[PBE0] beta-silicon nitride, Hf-Mg pair (Hf(Si)–Mg(Si)): transition level above valence band (0/-1) = 1.19 eV, transition level above valence band (-1/-2) = 1.93 eV